Task: estimate the r²SCAN+U result for BaCoO8S2 (space group No. 147).
Answer: heat of formation -2.04 eV per atom

Task: estimate the r2SCAN meta-GGA result for Ag3CuBe2Si2Se8 (space group P-4).
Answer: heat of formation -0.48 eV per atom